DFT results

| formula | symmetry | system | method | result |
|---|---|---|---|---|
| Li4NbO4 | I4/m, #87 | - | PBE | average volume per atom 10.9 Å³/atom |
| RbNbF3 | Pm-3m | at 16 GPa | PBEsol | computed band gap 0.00 eV |
| Ga3Al2InN3P3 | P31m, #157 | +3% equibiaxial strain in (11-20) | PET-MAD-S 1.6 (machine-learned potential) | average volume per atom 16.5 Å³/atom |
| Si2GeSn | Pmm2 | +3% uniaxial strain along [001], other dimensions held | PBEsol | strain energy per atom 7.462 meV atom⁻¹; σ (uniaxial, tension positive) 3.312 GPa |